Simulation summary

Calculations on Tl2AgMnCl6 [#87] with HSE06 yield a calculated bandgap of 0.0 eV.
Calculations on TlCdPuTe3 [Cmcm] with r2SCAN+rVV10 yield a d_NN(Cd–Te) of 2.80 Å, a d_NN(Pu–Te) of 3.15 Å and a d_NN(Tl–Te) of 3.50 Å.
With r2SCAN, we obtain for Y8As4P3S [#166] a mean Bader basin volume V_Bader of Y of 15.3 Å^3, a mean Bader basin volume V_Bader of As of 32.9 Å^3, a mean Bader basin volume V_Bader of P of 31.4 Å^3 and a mean Bader basin volume V_Bader of S of 28.9 Å^3.
Calculations on NiTi4(PO4)6 [#148] with r2SCAN+U yield a calculated bandgap of 3.2 eV.
With r2SCAN+rVV10, we obtain for Ba2Mg2P3 [#12] a VB1–VB2 splitting of 0.52 eV.
Calculations on Rb4CuAuP2 [#12] with r2SCAN+rVV10 shifted to the HSE06 gap yield a calculated offset of the absorption onset above the band gap of 0.53 eV, a photon energy hν at the 10 per micron onset of direct absorption of 2.47 eV, an optical absorption coefficient for vertical transitions at a wavelength of 589 nm of 0.51 per μm and an ideal solar cell efficiency η (thickness L = 0.5 μm, direct absorption) of 19.2 %.
With r2SCAN, we obtain for K2Li2CeO4 [#12] a d_NN(Li–O) of 1.94 Å, a d_NN(Ce–O) of 2.24 Å and a d_NN(K–O) of 2.83 Å.
Calculations on ZrAgZnSn [#47] with r2SCAN (remark: metallic, and in good metals electrons carry most of the heat) yield a κ_el at 300 K from the Wiedemann–Franz relation of 46 W/m·K, a Pugh ratio (K/G) of 1.93, a longitudinal sound velocity of 4.60 km/s, a transverse acoustic velocity of 2.55 km/s, a mean sound speed of 2.84 km/s, a θ_D of 316 K and a minimum phonon thermal conductivity of 0.76 W/m·K.
With r2SCAN, we obtain for Au4In2SnSb [#69] an imaginary part of the interband dielectric function at 0.5 eV of 113, an imaginary part of the interband dielectric function at 0.75 eV of 47, an imaginary part of the interband dielectric function at 1 eV of 24, an imaginary part of the interband dielectric function at 1.25 eV of 20, an imaginary part of the interband dielectric function at 1.5 eV of 26 and an imaginary part of the interband dielectric function at 2 eV of 25.
With r2SCAN+U, we obtain for Bi2CoPtO8 [#65] an occupation n_5d per Pt atom of 7.5, a centre of gravity of the occupied Pt 5d states with respect to the Fermi energy of -3.99 eV, an occupation n_2p per O atom of 4.9 and a centre of gravity of the occupied O 2p states with respect to the Fermi energy of -3.56 eV.
With r2SCAN, we obtain for Sr2Zn3Al4Ge [#115] a reflectivity (450 nm) of 57 %, a reflectivity (550 nm) of 55 %, a reflectivity (633 nm) of 58 % and a reflectivity (650 nm) of 57 %.
With r2SCAN+U, we obtain for Cs3NpF6 [C2/m] an average Cs Bader charge of 0.92 e, an average Np Bader charge of 2.31 e and an average F Bader charge of -0.84 e.